{"compound": "silicon (Si)", "space_group": "Fd-3m, No. 227", "system": "brittle cleavage along a (111) sheet of In solutes occupying Si lattice sites, 1.95 In per nm² or 1 per 4 primitive cells of the plane, neutral cell, cut between atomic planes 2.36 Å apart", "method": "r²SCAN+rVV10 on r²SCAN geometries", "remark": "not checked against measurements; may depend on the slab's thickness; less certain, as the guest may lift the face's reconstruction", "change in relaxed work of separation per In atom (bulk-to-surface segregation energy, negative if embrittling) [eV]": -1.57, "relative change in relaxed work of separation with respect to the pure crystal [%]": -14.9, "Griffith work of fracture after relaxation (both fracture surfaces together) [J/m²]": 2.81}